HSE06 predicts that the (110) surface of Zr5Fe4Rh [P4/mmm, #123] (6.7 Å film) (remark: doubtful: it includes the strain energy of another functional's geometry) has a surface energy γ of 1.6 J/m². HSE06 predicts that a Sn dopant on an In site in InGa3P2Sb2 [C2, #5] (1 in 4) has a calculated maximum gap around the Fermi energy of 0.950 eV and a calculated energy of the lowest unoccupied state relative to the highest occupied state of 0.000 eV.